Simulation summary

Within r2SCAN, hexagonal lanthanum titanium arsenide (La3TiAs5) in P63/mcm is found to have a formation energy from the elements of -1.44 eV per atom.